LAK + Landauer transport run on Σ27 (115)[11̄0] symmetric tilt GB in fcc Cu containing Zn, substituting for Cu, 3.01 solute atoms per nm² (remark: the same calculation in r2SCAN missed its lab check on pure metals' clean boundaries; may depend on the cell's size; may not be converged; the boundary changed form in its last relaxation) finished: specific resistance added to the clean boundary's = 0.019 fΩ m², specific resistance = 0.143 fΩ m², mean electron reflection probability = 13.9 %, Landauer conductance per area = 0.9702 ×10¹⁵ S/m²
LAK + Landauer transport run on Mo-decorated Σ3(111)/[11̄0] coherent twin GB in fcc-Ir, substituting for Ir, 3.12 solute atoms per nm² (remark: the same calculation in r2SCAN missed its lab check on pure metals' clean boundaries; may not be converged) finished: specific resistance added to the clean boundary's = 0.185 fΩ m², specific resistance = 0.284 fΩ m², mean electron reflection probability = 34.5 %, Landauer conductance per area = 1.214 ×10¹⁵ S/m²
PBEsol with spin–orbit coupling + Landauer transport run on Al at the Σ5 (310)[001] symmetric tilt grain boundary in bcc W, substituting for W, 1.26 solute atoms per nm² (remark: the same calculation in r2SCAN missed its lab check on pure metals' clean boundaries; may not be converged) finished: specific resistance added to the clean boundary's = 0.2 fΩ m², specific resistance = 1.44 fΩ m², mean electron reflection probability = 53.7 %, Landauer conductance per area = 0.3732 ×10¹⁵ S/m²
r2SCAN + Landauer transport run on Ru_Ni defect at the Σ9 (221)[11̄0] symmetric tilt GB in CsCl-type NiAl, 1.35 solute atoms per nm² (remark: this method missed its lab check on pure metals' clean boundaries; a lower structure may exist; the solute hardly binds there; the solute's site lies off the boundary plane; may not be converged) finished: specific resistance added to the clean boundary's = -0.020 fΩ m², specific resistance = 1.10 fΩ m², mean electron reflection probability = 53.7 %, Landauer conductance per area = 0.4905 ×10¹⁵ S/m²